Simulation summary

With PBE0-D3(BJ)/SMD//B3LYP-D4 with no outer waters, we obtain for the aqueous conversion of [Si(C4H5O6)(OH)3] (tetrahedral, singlet, ligand bound by 1 alcohol O, protonated at alcohol O and carboxyl O ×2) to [Si(C4H4O6)(OH)2] (tetrahedral, singlet, ligand bound by 2 alcohol O, protonated at carboxyl O ×2) (balanced by liquid water; ligand, in any protonation state: L-tartrate) (remark: not checked against measurements) a ΔG°(25 °C) of 7.9 kJ/mol.

With rev-vdW-DF2, we obtain for RuI3* → RuI2* + I* on Ru(0001) (remark: this method puts whole depositions too far uphill) a reaction energy with each species adsorbed separately of -0.26 eV.

With ωB97M-V//ωB97X-D3(BJ), we obtain for the breakup of the free AlCl2(NiPr2)⁻ ion into separated AlCl2 and NiPr2⁻ fragments (remark: not checked against measurements) a dissociation energy (T = 0 K) of 3.85 eV.

With r2SCAN + transition-state theory with r2SCAN vibrations, we obtain for interstitial Si in LuSi in Cmcm (remark: this method missed its lab check on diffusion in compounds) a log10(D_defect,c / cm² s⁻¹) at 300 °C of -10.5.

With r²SCAN, we obtain for an O atom (bonded to 3 In; 3.46 Å from the defect) at an O vacancy (charge 0; the missing O was bonded to 2 In and 2 Zn; nearest metals In at 1.8 Å, Zn at 2.0 Å, Zn at 2.1 Å, In at 2.4 Å and Zn at 3.2 Å) in amorphous In-Ga-Zn oxide (In:Ga:Zn = 3:1:1) (remark: such values missed their lab check; a learned potential made the glass) a ¹⁷O QCC (C_Q) of 6.05 MHz and an asymmetry parameter of the nuclear quadrupole interaction of 0.38.

Calculations on Si adatom on Rh(111) precovered with 10.2 Si atoms per nm² (1.57 nm² cell) with rev-vdW-DF2 (remark: this method missed its lab check on clean surfaces; the surface itself rearranges; an adsorbed state may be short-lived) yield an energy of formation from SiH4(g) and H2(g) of -0.71 eV.

With r²SCAN, we obtain for Fe at an interstitial site in beta-Si3N4 (net spin 3 μB at charge -1 and 2 μB at charge -2, in a metastable form at charge -1) (remark: a lower electronic state was found; from an extrapolated curve; such barriers missed their lab check, and real ones can be far lower) a ΔEb for hole capture, q = -2 (classical, from potential energy curves along the configuration coordinate) of 2.20 eV.

Calculations on an isolated Mo adatom at the B-type step (triangular microfacet) on Ir(111) with transition-state theory on PBEsol with r2SCAN+rVV10's prefactor (remark: the same calculation in r2SCAN+rVV10 missed its lab check on barriers) yield a single-path hop rate of a step-attached adatom along the step foot at 25 °C of 0.0065 s⁻¹, a single-path hop rate of a step-attached adatom along the step foot at 100 °C of 5.1 s⁻¹, a single-path hop rate of a step-attached adatom along the step foot at 250 °C of 10000 s⁻¹ and a single-path hop rate of a step-attached adatom along the step foot at 400 °C of 680000 s⁻¹.

With HSE06 on r2SCAN geometries, we obtain for an O atom (neighbours Ga at 1.89 Å (which has 4 O), Ga at 1.93 Å (5 O), Zn at 2.15 Å (4 O), Zn at 2.22 Å (4 O); 2.39 Å from the defect) at interstitial H (charge -1; as H on metal; nearest metals Ga at 1.6 Å, Zn at 2.1 Å, Ga at 2.7 Å, Ga at 3.1 Å and Ga at 3.2 Å) in amorphous multicomponent oxide with In, Ga and Zn cations in a mole ratio of 1:2:1 (remark: such values missed their lab check; a learned potential made the glass; usually not the lowest form at this charge; includes a lasting rearrangement of the glass) a ¹⁷O QCC (C_Q) of 2.75 MHz and an asymmetry parameter of the nuclear quadrupole interaction of 0.84.

With r2SCAN on HSE06 geometries, we obtain for the O–O complex (O(i)–O(i)) in corundum (Al2O3) (charge +1, spin 1/2, about C1 symmetry, nucleus: Al with 6 O at 1.77 to 1.98 Å, 1.77 Å from the atom with the most spin) an e²qQ/h of ²⁷Al of -12.2 MHz and a net unpaired spin inside the atomic Voronoi polyhedron of -0.005 electrons.

Calculations on an isolated pair of neutral Nb atoms (lowest electronic state found, head-on collision, by centre-of-mass energy) with scalar-relativistic r2SCAN (remark: not checked against measurements) yield a minimum approach distance at an energy of 1000 eV of 0.661 Å and a minimum approach distance at an energy of 3000 eV of 0.4704 Å.

With PBE0-D3(BJ), we obtain for the gas-phase reaction GaH2(OiPr) → GaH(OiPr) + H (remark: not checked against measurements) a BDE at 298 K of 317.9 kJ/mol and a ΔrS(298 K, 1 bar) of 115 J/(mol K).

Calculations on the gas-phase reaction RhCp(CO)(thf) → RhCp(CO) + THF (thf: tetrahydrofuran) with r2SCAN-D4//PBE0-D3(BJ) (remark: not checked against measurements; the program warned about an electronic state; a ground state's spin is unsure) yield a BDE at 298 K of 97.0 kJ/mol.

Calculations on the removal of one surface atom as SiF2(g) on HF-covered Si(111):H (one H atop each top-layer Si atom, 3.5 adsorbed HF per nm²) (1.15 nm² cell) with HSE06//r2SCAN+rVV10 (remark: not checked against measurements; a rebuilt layer, which a real surface needn't reach; an upper bound) yield a ΔE_rem (minimum over sites found, any ligands supplied by the surface) of 2.07 eV.

With PBEsol on r2SCAN+rVV10 geometries, we obtain for substitutional La_Hf defect at the (100) 180° domain wall of Pca2_1 HfO2 (with the tetragonal pattern kept and the polar layers in register, charge -1, defect at (0.5, 0, 0.5) of the non-polar parent's cell, one defect per 51 Å² of wall, wall moving with oxygen staying in its cation tetrahedron) (remark: not checked against measurements; the fixed cell favours places midway through a step; depends on the cell's width; uncorrected for its images' field, which can attract the wall) an easier-direction activation barrier for a domain-wall step across the defect of 0.031 eV, a migration barrier for the domain-wall step through the defect, harder direction of 0.032 eV, an overall DW propagation barrier across the defect site (easier direction) of 0.401 eV and a largest overall uphill energy for the domain wall to get past the defect, harder of the two directions of 0.402 eV.

Calculations on Al solute atom at an Ge lattice site, coherent TB on (111), in Ge in Fd-3m (charge -1, relative to its site in the bulk) with r2SCAN (VASP) (remark: not checked against measurements) yield a segregation energy in a hexagonally stacked layer 1.2 Å from the fault centre of 0.006 eV, an E_seg (cubic stacking, 2.1 Å from the fault midplane) of 0.007 eV, an E_seg (cubic stacking, 4.5 Å from the fault midplane) of -0.002 eV and an E_seg (cubic stacking, 5.3 Å from the fault midplane) of 0.003 eV.

Calculations on an O atom (bonded to 1 In, 1 Ga and 1 Zn; 2.48 Å from the defect) at an O vacancy holding one H (charge -1; as H on metal; the missing O was bonded to 1 In, 1 Ga and 2 Zn; nearest metals Zn at 1.6 Å, Zn at 1.9 Å, Ga at 2.2 Å, In at 2.6 Å and Ga at 3.0 Å) in amorphous InGaZnO4 (cooled at 3 K/ps) with r²SCAN (remark: such values missed their lab check; a learned potential made the glass; metals trap two of the electrons, and in HSE06 such forms are almost never as stable as charge +1) yield a ¹⁷O QCC (C_Q) of 4.61 MHz and an asymmetry parameter of the nuclear quadrupole interaction of 0.74.

Calculations on AuAl in P21/m (cell with β = 92°) with RPBE + defect scattering theory (remark: not checked against measurements; this defect holds the excess only below a site fraction of about 4e-05 at 400 °C) yield a Δρ0 per at.% excess aluminum, dilute limit, compensated by Au vacancies at the 2e Au site whose nearest neighbor is Al at 2.59 Å of 14.4 μΩ-cm.

With r²SCAN, we obtain for Pd at an interstitial site in cubic Y2O3 a shortest Pd–O separation, defect charge +4 of 2.06 Å, a shortest Pd–O separation, defect charge +3 of 2.08 Å, a shortest Pd–O separation, defect charge 0 of 1.99 Å, a shortest Pd–O separation, defect charge -2 of 2.42 Å and a shortest Pd–O separation, defect charge -3 of 2.46 Å.

Calculations on cyclo[CH2CH2CH2CH2CH2] adsorbed on Co(0001) with RPBE//rev-vdW-DF2 (remark: the same calculation in rev-vdW-DF2 missed its lab check) yield a binding energy to the surface (negative if bound) of 0.32 eV and an energy of formation from CH4(g) and H2(g) of 4.43 eV.

Calculations on AlH2Cl(ads) → AlHCl(ads) + H(ads) on Al-terminated Al3Ti(110) with rev-vdW-DF2 (remark: this method puts whole depositions too far uphill) yield a reaction energy with each species adsorbed separately of 0.04 eV.

With r2SCAN+rVV10 on rev-vdW-DF2 geometries, we obtain for an ordered monolayer of the thiol C10H5F17S (R-SH → RS* + ½ H2, R = 1H,1H,2H,2H-perfluorodecyl) on clean Cu(111) (remark: not checked against measurements; without the metal adatoms that real thiolates bind; a small difference, which magnifies errors) a differential reaction energy per molecule from 2.60 to 3.04 molecules/nm² (negative = favorable) of -4.1 eV and a differential reaction energy per molecule from 3.04 to 3.64 molecules/nm² (negative = favorable) of -1.8 eV.

Calculations on benzoic acid adsorbed on amorphous SiO2 with 4.1 OH per nm² (1.45 nm² cell) with ωB97M-V//r2SCAN+rVV10 (remark: not checked against measurements; one patch of a glass that a learned potential made; the slab has a lower form) yield a molecular E_ads, negative for exothermic adsorption of -1.42 eV.

Calculations on polar orthorhombic (Pca21) Hf0.5Zr0.5O2 with La on 6.25% of the cation sites and compensating vacancies on 1.56% of the O sites (clamped to the polar phase's (111) plane at -2% biaxial strain, in its own lowest orientation, one quasi-random Hf15Zr15La2O63 cell) with r²SCAN (remark: not checked against measurements) yield a shortest axis of the pseudocubic unit cell of 5.055 Å, an intermediate edge length of the pseudocubic cell of 5.112 Å and a largest of the three pseudocubic cell lengths of 5.250 Å.

With BEEF-vdW on rescaled rev-vdW-DF2 geometries, we obtain for W in place of one Mo atom 4.4 Å below the Mo(110) surface (remark: the same calculation in rev-vdW-DF2 missed its lab check on pure metals) an E_f(W_Mo) with respect to solid W and Mo of 0.00 eV.

With a collision-limit estimate on CCSD(T)//PBE0-D3(BJ), we obtain for the gas-phase reaction [In(OH)]2 → 2 In(OH) (remark: not checked against measurements) an upper bound on log10(k∞/s⁻¹) at 200 °C of 1.2, an upper bound on log10(k∞/s⁻¹) at 300 °C of 4.0 and an upper bound on log10(k∞/s⁻¹) at 400 °C of 6.0.

Calculations on the gas-phase abstraction SiH2I2 + H → SiHI2 + H2 with CCSD(T)//ωB97X-D3(BJ) yield a reaction enthalpy ΔHr (298 K) of -69.0 kJ/mol.

With RPBE, we obtain for the Σ3 [1-10] (22-1)/(001) asymmetric tilt boundary in CsCl-type RuAl (remark: not checked against measurements) a GB energy of 1.156 J m⁻².

With r2SCAN-D4//ωB97X-D3(BJ), we obtain for the gas-phase dissociative electron attachment e⁻ + AlMe2(NSi2H6) → AlMe(NSi2H6) + CH3⁻ (remark: not checked against measurements) a thermochemical reaction threshold ΔE(0 K) of 3.40 eV.

Calculations on Ca-doped tetragonal (P42/nmc) ZrO2 with Ca on 3.12% of cation sites and compensating vacancies on 1.56% of O sites (clamped to the polar phase's (111) plane at +2% biaxial strain, in its own lowest orientation, one quasi-random Zr31CaO63 cell) with HSE06 on r2SCAN+rVV10 geometries (remark: the same calculation in r2SCAN+rVV10 missed its lab check; the tetragonal cell is distorted, and is tetragonal only on average) yield an energy relative to the polar orthorhombic Pca2_1 film of 11.4 meV per formula unit.

Calculations on an O atom (bonded to 1 In and 3 Zn; 3.46 Å from the defect) at an O vacancy holding one H (charge -1; as H on metal; the missing O was bonded to 2 In and 2 Zn; nearest metals Zn at 1.8 Å, In at 2.0 Å, Zn at 2.3 Å, In at 2.7 Å and In at 3.7 Å) in amorphous multicomponent oxide with In, Ga and Zn cations in a mole ratio of 5:1:6 with HSE06 on r2SCAN geometries (remark: such values missed their lab check; a learned potential made the glass; it may ionize in a larger cell; metals trap two of the electrons, and in HSE06 such forms are almost never as stable as charge +1) yield a ¹⁷O QCC (C_Q) of 3.21 MHz.

With LDA, we obtain for an antiparallel bilayer of PtSe2 on HfSe2 in AbC BaC stacking (sites lettered from the bottom, anions in capitals, strained to a common lattice) (remark: not checked against measurements) a valence band maximum with respect to the top-surface vacuum level of -5.745 eV and an energy of the conduction band bottom with the top-side vacuum level set to zero of -5.523 eV.